formula  space group  system  theory  remark  computed smallest valence-to-conduction band gap at the same k-point [eV]
ZnSnGePAs  P1  +2% biaxial strain parallel to (001)  LDA  doubtful: the gap is so narrow that the bands may be crossed or inverted  0.164